Simulation summary

Task: estimate the PET-OMat-S (machine-learned potential) result for Al<sub>3</sub>P<sub>2</sub>As [P3m1, trigonal] (under 1 GPa).
Answer: volume 21.5 Å³/atom

Task: estimate the HSE06+D3(BJ) result for LiRhF<sub>4</sub> [Cmmm, orthorhombic].
Answer: volume 11.0 Å³/atom

Task: estimate the DFT (PBEsol) result for Hf<sub>4</sub>ZnGaC<sub>2</sub> [P-6m2, hexagonal].
Answer: volume 15.9 Å³/atom

Q: What does PET-MAD-S 1.6 (machine-learned potential) give for LaLuCu<sub>2</sub>O<sub>2</sub>Se<sub>2</sub> [P4mm, tetragonal]?
A: The volume is 16.9 Å³/atom.